Simulation summary

- BaAg2GaGe [I4mm]: DFT-HSE06 elastic constant C33 81.13 GPa, elastic constant C44 31.90 GPa, Poisson's ratio (Hill average) 0.289, longitudinal speed of sound in a polycrystal 3.583 km/s, transverse speed of sound in a polycrystal 1.953 km/s, elastic Debye temperature 226.4 K
- SrNa2SbF [P4/mmm]: DFT-PBEsol elastic constant C33 76.11 GPa, elastic constant C44 22.99 GPa, Poisson's ratio (Hill average) 0.202, longitudinal speed of sound in a polycrystal 4.301 km/s, transverse speed of sound in a polycrystal 2.627 km/s, elastic Debye temperature 303.6 K
- Nb3W2 intermetallic [R-3m]: DFT-PBEsol elastic constant C33 282.1 GPa, elastic constant C44 87.83 GPa, Poisson's ratio (Hill average) 0.367, longitudinal speed of sound in a polycrystal 5.008 km/s, transverse speed of sound in a polycrystal 2.293 km/s, elastic Debye temperature 301.2 K
- MoNi5 intermetallic [P-62m]: DFT-PBEsol elastic constant C33 426.4 GPa, elastic constant C44 65.18 GPa, Poisson's ratio (Hill average) 0.344, longitudinal speed of sound in a polycrystal 6.144 km/s, transverse speed of sound in a polycrystal 2.997 km/s, elastic Debye temperature 449.6 K
- Hf3Mo2Pd intermetallic [P4/mmm]: DFT-PBEsol elastic constant C33 264.8 GPa, elastic constant C44 56.32 GPa, Drude plasma energy (mean over directions) 5.061 eV, Drude plasma energy (in the basal plane) 5.421 eV, Drude plasma energy (along c) 4.251 eV, resistivity times mean free path, ρλ (mean over directions) 9.048 10⁻¹⁶ Ω m²
- ZrNiAuAl [P-6m2]: DFT-PBEsol elastic constant C33 301.1 GPa, elastic constant C44 66.63 GPa, Poisson's ratio (Hill average) 0.306, longitudinal speed of sound in a polycrystal 5.139 km/s, transverse speed of sound in a polycrystal 2.719 km/s, elastic Debye temperature 357.8 K
- ZrRu4Ga3 intermetallic [P4/mmm]: DFT-HSE06 elastic constant C33 374.4 GPa, elastic constant C44 98.94 GPa, Poisson's ratio (Hill average) 0.295, longitudinal speed of sound in a polycrystal 5.930 km/s, transverse speed of sound in a polycrystal 3.195 km/s, elastic Debye temperature 437.5 K
- nickel zinc arsenide Ni4ZnAs3 [P-6m2]: DFT-PBEsol elastic constant C33 223.9 GPa, elastic constant C44 77.10 GPa, Poisson's ratio (Hill average) 0.357, longitudinal speed of sound in a polycrystal 5.193 km/s, transverse speed of sound in a polycrystal 2.446 km/s, elastic Debye temperature 342.5 K
- TiIr4Al3 intermetallic [I4/mmm]: DFT-r2SCAN elastic constant C33 328.8 GPa, elastic constant C44 130.2 GPa, Poisson's ratio (Hill average) 0.292, longitudinal speed of sound in a polycrystal 5.514 km/s, transverse speed of sound in a polycrystal 2.987 km/s, elastic Debye temperature 413.1 K
- strontium tin fluoride SrSnF6 [P312]: DFT-PBEsol elastic constant C33 59.18 GPa, elastic constant C44 32.21 GPa, Poisson's ratio (Hill average) 0.289, longitudinal speed of sound in a polycrystal 3.320 km/s, transverse speed of sound in a polycrystal 1.809 km/s, elastic Debye temperature 232.1 K
- Ba4Zn intermetallic [I4/mmm]: DFT-r2SCAN elastic constant C33 18.53 GPa, elastic constant C44 6.15 GPa, Poisson's ratio (Hill average) 0.247, longitudinal speed of sound in a polycrystal 2.275 km/s, transverse speed of sound in a polycrystal 1.319 km/s, elastic Debye temperature 116.3 K
- Nb3IrRu2 intermetallic [P4/mmm]: DFT-PBEsol elastic constant C33 372.6 GPa, elastic constant C44 72.90 GPa, Poisson's ratio (Hill average) 0.366, longitudinal speed of sound in a polycrystal 5.447 km/s, transverse speed of sound in a polycrystal 2.501 km/s, elastic Debye temperature 335.9 K
- SrNa2SiO4 [I-42m]: DFT-PBEsol elastic constant C33 120.5 GPa, elastic constant C44 27.35 GPa, highest zone-centre vibration of the computed cell 842.7 cm⁻¹, Poisson's ratio (Hill average) 0.356, longitudinal speed of sound in a polycrystal 5.450 km/s, transverse speed of sound in a polycrystal 2.575 km/s
- niobium cobalt boride NbCo2B2 [I4/mmm]: DFT-PBEsol elastic constant C33 519.5 GPa, elastic constant C44 206.5 GPa, Drude plasma energy (mean over directions) 5.462 eV, Drude plasma energy (in the basal plane) 4.481 eV, Drude plasma energy (along c) 7.026 eV, resistivity times mean free path, ρλ (mean over directions) 7.203 10⁻¹⁶ Ω m²
- Cu2BaSi2N [I4/mmm]: DFT-HSE06 elastic constant C33 228.2 GPa, elastic constant C44 50.50 GPa, Poisson's ratio (Hill average) 0.265, longitudinal speed of sound in a polycrystal 5.391 km/s, transverse speed of sound in a polycrystal 3.048 km/s, elastic Debye temperature 394.5 K
- iron aluminum germanide FeAlGe [P4/nmm]: DFT (LDA) elastic constant C33 301.0 GPa, elastic constant C44 67.17 GPa, Poisson's ratio (Hill average) 0.263, longitudinal speed of sound in a polycrystal 6.402 km/s, transverse speed of sound in a polycrystal 3.630 km/s, elastic Debye temperature 504.3 K
- magnesium yttrium scandium phosphide MgY2ScP [P4/mmm]: DFT-PBEsol elastic constant C33 145.2 GPa, elastic constant C44 27.53 GPa, Poisson's ratio (Hill average) 0.241, longitudinal speed of sound in a polycrystal 5.771 km/s, transverse speed of sound in a polycrystal 3.373 km/s, elastic Debye temperature 369.6 K
- Rb4SSe [P4/mmm]: HSE03+SOC elastic constant C33 28.42 GPa, elastic constant C44 6.36 GPa, Poisson's ratio (Hill average) 0.295, longitudinal speed of sound in a polycrystal 2.913 km/s, transverse speed of sound in a polycrystal 1.571 km/s, elastic Debye temperature 150.8 K
- magnesium scandium germanide MgScGe2 [P4/mmm]: HISS elastic constant C33 170.1 GPa, elastic constant C44 16.65 GPa, Poisson's ratio (Hill average) 0.358, longitudinal speed of sound in a polycrystal 4.749 km/s, transverse speed of sound in a polycrystal 2.233 km/s, elastic Debye temperature 283.6 K
- Al4NP2As [P-4m2]: DFT-PBEsol elastic constant C33 117.6 GPa, elastic constant C44 58.95 GPa, Poisson's ratio (Hill average) 0.285, Vickers hardness (empirical estimate) 7.381 GPa, longitudinal speed of sound in a polycrystal 7.344 km/s, transverse speed of sound in a polycrystal 4.025 km/s
- Mg3AlGaSe6 [R3m]: DFT-PBEsol elastic constant C33 92.24 GPa, elastic constant C44 10.14 GPa, Poisson's ratio (Hill average) 0.374, longitudinal speed of sound in a polycrystal 4.203 km/s, transverse speed of sound in a polycrystal 1.885 km/s, elastic Debye temperature 219.0 K
- MoVSi2C4 [P3m1]: DFT-PBEsol elastic constant C33 409.0 GPa, elastic constant C44 60.06 GPa, Poisson's ratio (Hill average) 0.333, longitudinal speed of sound in a polycrystal 8.439 km/s, transverse speed of sound in a polycrystal 4.226 km/s, elastic Debye temperature 634.0 K
- Hf4Cr intermetallic [I4/m]: DFT-HSE06 elastic constant C33 242.4 GPa, elastic constant C44 38.51 GPa, Poisson's ratio (Hill average) 0.301, longitudinal speed of sound in a polycrystal 3.817 km/s, transverse speed of sound in a polycrystal 2.037 km/s, elastic Debye temperature 247.3 K
- CaGeF6 [R-3]: DFT-HSE06 elastic constant C33 38.86 GPa, elastic constant C44 19.27 GPa, Poisson's ratio (Hill average) -0.018, longitudinal speed of sound in a polycrystal 3.215 km/s, transverse speed of sound in a polycrystal 2.293 km/s, elastic Debye temperature 292.2 K